{"compound": "monoclinic W₂Mo", "space_group": "#12", "method": "r²SCAN", "D(EF) [per eV per atom]": 0.42}
{"compound": "LaAu2Al", "space_group": "R-3m", "method": "r²SCAN", "nearest-neighbour Au–Al distance [Å]": 2.66, "nearest-neighbour La–Au distance [Å]": 3.19}
{"compound": "orthorhombic Sr₃CaMn₂Ti₂O₁₂", "space_group": "#35", "method": "r2SCAN+U", "hole effective mass along a [m_e]": 1.8, "b-axis hole effective mass [m_e]": 1.9, "hole effective mass along the c axis [m_e]": 1.9}
{"compound": "tetragonal Li₂Pt₂Zn₃Al", "space_group": "#115", "method": "r²SCAN", "electron occupation of the 5d subshell per platinum atom": 9.3, "band center ε_5d − EF of occupied Pt states [eV]": -3.75, "electron occupation of the 3d subshell per zinc atom": 10, "band center ε_3d − EF of occupied Zn states [eV]": -7.47, "electron occupation of the 3p subshell per aluminum atom": 2.8, "band center ε_3p − EF of occupied Al states [eV]": -3.63}
{"compound": "SrFeIO6", "space_group": "P312", "method": "r²SCAN", "modulus of the oxygen nuclear quadrupole coupling e²Qq/h [MHz]": 8.12, "highest pure quadrupole resonance frequency of oxygen [MHz]": 2.40}
{"compound": "monoclinic In₃UPu₂Te₆", "space_group": "#12", "method": "r2SCAN+rVV10", "average volume per atom [Å³ per atom]": 35}
{"compound": "tetragonal La₂Pd₄AgSn₃", "space_group": "#115", "method": "r²SCAN", "La-site Vzz [×10²¹ V/m²]": -3.21, "η of the EFG at La": 0.21, "modulus of the lanthanum nuclear quadrupole coupling e²Qq/h [MHz]": 16.0, "highest pure quadrupole resonance frequency of lanthanum [MHz]": 3.41, "Ag-site Vzz [×10²¹ V/m²]": 7.56, "η of the EFG at Ag": 0.00}
{"compound": "cubic Cs₂PbPdF₆", "space_group": "#225", "method": "r²SCAN", "electron density-of-states effective mass [m_e]": 18, "electron effective density of states (Nc) at 300 K [cm^-3]": 1.9e+21, "splitting between the lowest CB and the next like-spin CB [eV]": 0.00, "hole eff. mass [m_e]": 0.93, "effective hole mass for density of states calculations [m_e]": 1.9, "effective density of states for holes at T = 300 K [cm^-3]": 6.5e+19}
{"compound": "tetragonal VNi₄Ga₃", "space_group": "#123", "method": "r²SCAN", "shear modulus μ [GPa]": 56.1, "elastic modulus [GPa]": 152, "Poisson's ratio σ": 0.36, "density ρ [g/cc]": 8.58, "bulk modulus −V(∂P/∂V) [GPa]": 181, "universal anisotropy index A^U": 4.6}
{"compound": "monoclinic In₂Sn₅Bi₂", "space_group": "#12", "method": "r2SCAN+rVV10", "ρ × λ (worst axis) [×10⁻¹⁶ Ω m²]": 17.7}
{"compound": "orthorhombic BaSc₂Se₄", "space_group": "#62", "method": "HSE06", "calculated Eg (direct) [eV]": 1.75, "calculated Eg^SOC [eV]": 1.65}
{"compound": "fluorite NpO₂", "method": "r2SCAN shifted to the HSE06 gap", "absorption threshold for vertical transitions at α = 10 μm⁻¹ [eV]": 3.04, "direct absorption coefficient at 589 nm [per μm]": 0.00, "photovoltaic efficiency limit of a 0.5 μm film from direct optical transitions [%]": 4.0}